With HISS, we obtain for a Ge dangling bond (Ge_3≡Ge•) with added H near the GeO2/Ge(001) interface (0.8 Å into the Ge from interface 1) (remark: one site in one model; shallow levels aren't counted; a lower structure may be missing) a stable charge state throughout the Ge band gap of 0.00 e.